[r²SCAN] Ni3Pb2S2 (R-3m), Zn substituting for Ni, 1 in 12: theoretical gap between filled and empty levels = 0.000 eV
[HISS] delafossite CuAlO2 (R-3m), Ti substituting for Al, 1 in 16: theoretical gap between filled and empty levels = 3.698 eV, net spin moment of the cell = 1 μB, largest spin moment on one atom = 0.777 μB
[r²SCAN+rVV10] Fe4TiSi3 (P4/mmm): theoretical gap between filled and empty levels = 0.172 eV
[r²SCAN+rVV10] SrAgCrSe3 (P21/m), neutral Se_Ag center, simulation box of 24 atoms (remark: doubtful: the moment doesn't fit the electron count, so bands are partly filled on this k-mesh): theoretical gap between filled and empty levels = 0.000 eV
[rev-vdW-DF2] In5Ga3Te4Se4 (Pm): theoretical gap between filled and empty levels = 0.128 eV
[r²SCAN] FeSi-type ruthenium monosilicide (P213), Mo_Si center, sublattice concentration 1/16: theoretical gap between filled and empty levels = 0.000 eV
[PBEsol] VTe4, Sn_V center in a sheet, sublattice concentration 1/4 (remark: doubtful: the moment doesn't fit the electron count, so bands are partly filled on this k-mesh): theoretical gap between filled and empty levels = 0.000 eV
[HSE06] Ge2Sb4SeTe7 (Cm), Sn_Sb center (site 1 of 4), sublattice concentration 1/12: theoretical gap between filled and empty levels = 0.000 eV
[SOGGA11] TaNbAs2 (Imm2), neutral Ta-on-Nb antisite, under -2.4% of biaxial strain in the (001) plane ({001} on the underlying tetragonal axes), 36-atom cell: theoretical gap between filled and empty levels = 0.000 eV
[HSE06] Ge11C (C2), neutral Ge_i center, simulation box of 24 atoms: theoretical gap between filled and empty levels = 0.000 eV
[HSE06] RuAl2 (I4/mmm), Ta_Ru center, sublattice concentration 1/9: theoretical gap between filled and empty levels = 0.000 eV
[rev-vdW-DF2] In7P5As2 (I-4m2), Pb_In center (site 2 of 4), sublattice concentration 1/14: theoretical gap between filled and empty levels = 0.000 eV